Calculated properties

## Fe3Zn in #221
DFT (LDA) results
bulk modulus K: 204 GPa

## Sc4YN5 in #139
PET-OMAD-S (machine-learned potential) results
bulk modulus K: 191 GPa